Computed values

| formula | symmetry | functional | remark | density of states N(E) averaged over approximately E_F ± 0.2 eV [states/eV per atom] |
|---|---|---|---|---|
| CoTe5 | Cmmm | LDA | doubtful | 0.408 |